Ba₅Pd₂Sn [No. 69], K_Ba defect (site 3 of 3), 1 in 20 by PET-OMat-S (machine-learned potential) -> ΔE_sub 0.61 eV
RuPtNi3Al5 [P4mm] by GGA-PBEsol -> min. optical phonon freq. at Γ (imag. as negative) 74.41 cm^-1